DFT results

Within r2SCAN, orthorhombic La2MgO4 (space group Cmce) is found to have a total (electronic + ionic) dielectric constant of 34.9.

monoclinic Y2VO5 (space group C2/c) was studied in r2SCAN+U and HSE06, where its total (electronic + ionic) dielectric constant equals 15.1.

Sm2Ta2O7Cl2 (space group C2/m) was studied in r2SCAN, where its total (electronic + ionic) dielectric constant equals 22.5.

Within r2SCAN, monoclinic Nb12WO33 (space group C2) is found to have a total (electronic + ionic) dielectric constant of 43.4.

tetragonal CuAlGeSe4 (space group I-4) was studied in r2SCAN, where its total (electronic + ionic) dielectric constant equals 10.4.

Within r2SCAN, triclinic La3TaO7 (space group P-1) is found to have a total (electronic + ionic) dielectric constant of 34.7.

BiNi2BP2O10 (space group P21/m) was studied in r2SCAN+U and HSE06, where its total (electronic + ionic) dielectric constant equals 11.7.

Within r2SCAN and HSE06, monoclinic Y4MnS7 (space group Cm) is found to have a total (electronic + ionic) dielectric constant of 29.6.

Within PBEsol+U, NbO2 (space group P21/c) is found to have a total (electronic + ionic) dielectric constant of 16.4. In the lab, NbO2 (low-temperature phase (distorted rutile), I41/a) shows a static permittivity of 28 (in the basal plane, 298 K, IR reflectance oscillator fit).

Within r2SCAN and r2SCAN+rVV10, SrIn2Se2S2 (space group Cccm) is found to have a total (electronic + ionic) dielectric constant of 10.2.

orthorhombic scandium niobate (space group Pnc2) was studied in r2SCAN, where its total (electronic + ionic) dielectric constant equals 25.2.

monoclinic MnW(PO4)2 (space group P21/m) was studied in r2SCAN+U and HSE06, where its total (electronic + ionic) dielectric constant equals 7.3.